With DFT-r2SCAN, we obtain for an isolated 0.59 nm thick (001) slab of tetragonal TaAs (I4_1md) (4 atomic layers, unlike faces with the top one Ta-terminated, with 8.4 F atoms/nm² adsorbed in an ordered layer on the top face, 300 K, current along the less conductive in-plane <100> axis) (remark: not checked against measurements; for the clean film: magnetic here, unlike the bulk, perhaps spuriously) a ballistic conductance ratio G/G_clean (same crystallographic direction) of 0.845.